Calculated properties

At the r2SCAN+rVV10 level, the reaction Ga(CH3)3(g) → Ga(CH3)2* + CH3* (dissociative adsorption; Ga(CH3)2 goes to the N atom and CH3 to the Ga atom) at two bonded surface atoms (bare Ga and bare N) on GaN (10-10) (clean, 1 Mg in nearest like top-layer site not bonded to reaction site) (1.32 nm² cell) shows a transition-state interatomic distance of the Ga–N bond made in the reaction of 2.04 Å, a transition-state interatomic distance of the C–Ga bond made in the reaction of 2.78 Å, a d(Ga–C) at the TS (bond cleaved) of 2.10 Å and a lower bound on the TS imaginary frequency of 57 cm-1.